DFT results

Cu₁₄ZnB₂₂O₃₃ (Cm) by r²SCAN => D_calc 3.83 g/cm3, ΔE vs. competing phases 69 meV per atom, cohesive energy (E_coh) 6.02 eV atom⁻¹, D(E_F) 0.07 per eV per atom
thallium copper selenide (TlCu₂Se₂) (I4/mmm) by r2SCAN+rVV10 => D_calc 7.86 g/cm3, ΔE vs. competing phases -48 meV per atom, cohesive energy (E_coh) 3.52 eV atom⁻¹, D(E_F) 0.43 per eV per atom
Li₂Tm₃PS₄ (R3m) by r²SCAN => D_calc 5.23 g/cm3, ΔE vs. competing phases 27 meV per atom
mercury titanium oxide (HgTiO₃) (C2/m) by r²SCAN => D_calc 7.11 g/cm3, ΔE vs. competing phases 19 meV per atom, cohesive energy (E_coh) 4.87 eV atom⁻¹
intermetallic YPt₂In (P6₃/mmc) by GGA-PBEsol => D_calc 12.50 g/cm3, D(E_F) 0.58 per eV per atom
Zr₄N₃S (P6₃/mmc) by r²SCAN => D_calc 6.79 g/cm3, cohesive energy (E_coh) 6.88 eV atom⁻¹, D(E_F) 0.31 per eV per atom
strontium bismuth cobalt oxide (Sr₂BiCoO₆) (P1̄) by r2SCAN+U => D_calc 6.79 g/cm3, ΔE vs. competing phases 27 meV per atom
strontium nitride (SrN₂) (I4/mmm) by r²SCAN => D_calc 4.23 g/cm3
terbium holmium bismuth oxide (TbHo₂BiO₃) (C2/m) by r²SCAN => D_calc 9.53 g/cm3, ΔE vs. competing phases 50 meV per atom
strontium calcium chloride (Sr₂CaCl₆) (P6̄2m) by r²SCAN => D_calc 3.24 g/cm3, ΔE vs. competing phases 28 meV per atom, cohesive energy (E_coh) 4.28 eV atom⁻¹
Th2O2Te (I4/mmm) by GGA-PBEsol => D_calc 10.33 g/cm3, D(E_F) 0.67 per eV per atom
FeTiTe (F-43m) by r²SCAN => D_calc 7.70 g/cm3, ΔE vs. competing phases 150 meV per atom, cohesive energy (E_coh) 4.28 eV atom⁻¹
intermetallic CePtSn (F4̄3m) by r²SCAN => D_calc 10.05 g/cm3, cohesive energy (E_coh) 5.35 eV atom⁻¹
sodium copper niobium sulfide (NaCu₂NbS₄) (P4̄2m) by r2SCAN+rVV10 => D_calc 3.04 g/cm3, ΔE vs. competing phases 37 meV per atom, cohesive energy (E_coh) 4.42 eV atom⁻¹
LiTe₂Cl₃ (C2/m) by r2SCAN+D4 => D_calc 3.78 g/cm3, ΔE vs. competing phases 81 meV per atom
YB7O12 (P-3) by r²SCAN => D_calc 2.59 g/cm3, ΔE vs. competing phases 81 meV per atom, cohesive energy (E_coh) 6.76 eV atom⁻¹
PbWO₃(TeO₃) (Cm) by r²SCAN => D_calc 7.80 g/cm3, ΔE vs. competing phases 3 meV per atom, cohesive energy (E_coh) 5.08 eV atom⁻¹
platinum iridium oxide (Pt₂IrO₆) (C2/m) by r²SCAN => D_calc 11.21 g/cm3, ΔE vs. competing phases 44 meV per atom, cohesive energy (E_coh) 4.64 eV atom⁻¹
strontium gallium sulfide (SrGa₂S₄) (I4̄) by r²SCAN => D_calc 3.44 g/cm3, ΔE vs. competing phases 57 meV per atom
lithium beryllium chloride (Li₂BeCl₄) (I4̄) by r²SCAN => D_calc 1.89 g/cm3, ΔE vs. competing phases 20 meV per atom, cohesive energy (E_coh) 3.62 eV atom⁻¹
Nd3ZrSb5 (P63/mcm) by r2SCAN+rVV10 => D_calc 7.65 g/cm3, ΔE vs. competing phases 39 meV per atom, D(E_F) 0.39 per eV per atom
Y₂Se₂S (Cmcm) by r2SCAN+rVV10 => D_calc 5.00 g/cm3, cohesive energy (E_coh) 5.71 eV atom⁻¹
intermetallic Th₂Pb (I4/mcm) by r²SCAN => D_calc 11.54 g/cm3, ΔE vs. competing phases 16 meV per atom, cohesive energy (E_coh) 5.26 eV atom⁻¹, D(E_F) 0.72 per eV per atom
barium rhodium germanide (BaRhGe) (P4/nmm) by optB88-vdW => D_calc 6.26 g/cm3, D(E_F) 0.91 per eV per atom
barium lead selenide (Ba₃PbSe₄) (Pm3̄m) by r2SCAN+rVV10 => D_calc 5.65 g/cm3, ΔE vs. competing phases 22 meV per atom, cohesive energy (E_coh) 4.51 eV atom⁻¹
LiNiO2 (P21/c) by r2SCAN+U => D_calc 4.84 g/cm3, ΔE vs. competing phases 4 meV per atom [measured: LiNiO2 (layered, R-3m): density 4.8 g/cm³ (theoretical (crystallographic) density)]
Cd₂O(OH)₂ (P3̄m1) by r²SCAN => D_calc 5.85 g/cm3, ΔE vs. competing phases 28 meV per atom, cohesive energy (E_coh) 3.35 eV atom⁻¹
CdCl₂·2H₂O (C2/m) by r2SCAN+D4 => D_calc 2.94 g/cm3, ΔE vs. competing phases 6 meV per atom
Cs2TlBiBr6 (Fm-3m) by r2SCAN+rVV10 => D_calc 4.67 g/cm3, ΔE vs. competing phases 41 meV per atom, cohesive energy (E_coh) 2.89 eV atom⁻¹
strontium calcium magnesium nitride (SrCa₂Mg₆N₆) (P3̄m1) by r²SCAN => D_calc 3.27 g/cm3, ΔE vs. competing phases 2 meV per atom, cohesive energy (E_coh) 3.94 eV atom⁻¹
manganese tin sulfide (Mn₂SnS₃) (P3̄m1) by r2SCAN+rVV10 => D_calc 4.65 g/cm3, ΔE vs. competing phases 87 meV per atom, cohesive energy (E_coh) 4.09 eV atom⁻¹
titanium copper phosphide (TiCuP) (P4/nmm) by r²SCAN => D_calc 6.02 g/cm3, cohesive energy (E_coh) 4.79 eV atom⁻¹, D(E_F) 0.343 per eV per atom